Computed values

rev-vdW-DF2//r²SCAN+rVV10 run on amorphous HfO2 with 6.7 OH per nm², reaction O-H* + GeCl4 → O-GeCl3* + HCl, 1.19 nm² cell (remark: r2SCAN+rVV10 missed its lab check on barriers; a higher saddle may lie on the way; one patch of a glass that a learned potential made; the saddle may be that of another motion) finished: activation energy from the adsorbed state = 0.51 eV, transition-state energy relative to the separated reactants = -0.49 eV